methylated a-SiO2 representing SiOCH, with surface densities of 2.8 nm⁻² for Si-CH3 and 1.4 nm⁻² for OH, reaction [C8H18O3P]* + Ru(tmm)(CO)3 → [C8H18O3P]Ru(tmm)(CO)2* + CO (Ru(tmm)(CO)3 = tricarbonyl(trimethylenemethane)ruthenium) at a full inhibitor layer of octylphosphonic acid (bound by OctPO3H2 + OH* → PC8H18O3* + H2O; 0.7 per nm²), lateral cell area 1.45 nm², under 10 Pa of gas / transition-state theory on rev-vdW-DF2//r2SCAN+rVV10 (remark: not checked against measurements; an unconfirmed saddle; one patch of a glass that a learned potential made; the slab may have a lower form; with estimated vibrations) / activation energy of the reaction from the adsorbed state, from the local Arrhenius slope at 250 °C: 1.92 eV / log10 k_fwd (k_fwd in s⁻¹, adsorbed reactant) at 250 °C: -5.4 / log10 of the back-reaction rate constant in s⁻¹ at 250 °C: 9.5 / log10 of the reactive uptake coefficient at 250 °C: -18.6